{"formula": "Ga2HgSi6Se2", "sg": "P-3m1, no. 164", "case": "carriers: electrons", "xc": "HSE06 without spin-orbit coupling, at 300 K", "m*_DOS (electrons, HSE06, no SOC) [m₀]": 2.14}